First-principles data

1. corundum-type gallium oxide, Si at the Ga position (SiGa): HSE06 minimum Si–O interatomic distance in charge state +1 1.77 Å, Si displacement from the ideal lattice site, charge state +1 0.12 Å
2. La-doped ZnO (P63mc, 2.78% of Zn sites substituted, 1.2×10²¹ cm⁻³), periodically repeated neutral dopants, lattice constants fixed at the undoped r2SCAN values, no SOC: r2SCAN (remark: not checked against measurements) Fermi level position above the CBM 1.179 eV
3. amorphous In-Zn oxide (In:Zn = 1:2), Zn atom (neighbours O at 1.90, 1.96 and 1.99 Å; nearest metal Zn at 2.79 Å; 1.69 Å from the defect) at an O vacancy (charge +1; the missing O was bonded to 1 In and 3 Zn; nearest metals Zn at 1.7 Å, In at 1.8 Å, Zn at 2.2 Å, Zn at 2.7 Å and In at 3.2 Å): LAK on r2SCAN geometries (remark: not checked against measurements; a learned potential made the glass; it may ionize in a larger cell; the isotropic part lacks core polarization; this form is never the stable one in HSE06) ⁶⁷Zn isotropic hyperfine parameter A_iso 207 MHz, ⁶⁷Zn hyperfine tensor eigenvalue closest to zero 196 MHz, principal value of A(⁶⁷Zn) with the second-largest magnitude 199 MHz, ⁶⁷Zn hyperfine tensor eigenvalue of greatest magnitude 225 MHz
4. α-cristobalite SiO2(101) terminated by 4.9 non-geminal single silanol groups per nm², reaction O-H* + SiMe3(NC4H8) → O-SiMe3* + pyrrolidine (first ligand exchange), surface supercell of 1.63 nm²: r2SCAN+rVV10 (remark: not checked against measurements; includes a rearrangement after desorption; the by-product is still bonded) energy required to desorb the gaseous product -0.25 eV
5. [Ga(C2H7O7P2)(H2O)4]²⁺ in aqueous solution, octahedral, singlet, ligand bound by 2 phosphoryl O, protonated at alcohol O and phosphoryl O ×3; ligand, in any protonation state: 1-hydroxyethane-1,1-diphosphonate: ωB97M-V/SMD//B3LYP-D4 with no outer waters q_IAO(Ga) 1.36 e, intrinsic atomic orbital charge on the 1-hydroxyethane-1,1-diphosphonate ligand -0.28 e, mean IAO partial charge on the H₂O ligands 0.23 e, maximum hydrogen IAO charge 0.459 e
6. C diffusion along the Σ5 (310)[001] symmetric tilt grain boundary in fcc Ag: PBEsol (remark: the same calculation in r2SCAN missed its lab check) E(substitutional C) − E(most stable C state there) 0.86 eV, relative stability of the C interstitial (energy above the lowest-energy C state there) 0.00 eV
7. a-InGaZnO4 (low density, 5.53 g/cc), O atom (bonded to 2 In and 1 Zn; 2.25 Å from the defect) at an O vacancy holding one H (charge -1; as H on metal; the missing O was bonded to 3 In and 1 Zn; nearest metals In at 1.7 Å, Zn at 2.0 Å, In at 2.5 Å, In at 2.7 Å and In at 2.8 Å): LAK on r2SCAN geometries (remark: such values missed their lab check; a learned potential made the glass; it may ionize in a larger cell; metals trap two of the electrons, and in HSE06 such forms are almost never as stable as charge +1; the sign means little, as η is near 1) ¹⁷O quadrupole coupling C_Q (eQV_zz/h) -2.80 MHz
8. TiN(111) with a mixed O/OH termination (O:OH = 2:1) filling all sites of the next N layer, surface Ti atom (bonded to 2 O and 3 N, and to O of the adsorbate; 1.2 Å below the adsorbate-free surface's top heavy atom; one of 2 alike) beside reacted O3 (split into O (on Ti) and O2 (on Ti)), adsorbed at a surface density of 1.08 × 10¹⁴ per cm²: r2SCAN+rVV10 (remark: an idealized termination; other products may be lower) smallest bonded Ti–O distance 2.03 Å, max. Ti-O bond distance 2.05 Å, smallest bonded Ti–N distance 2.05 Å, max. Ti-N bond distance 2.08 Å, length of the Ti-O bond to the adsorbed species 2.05 Å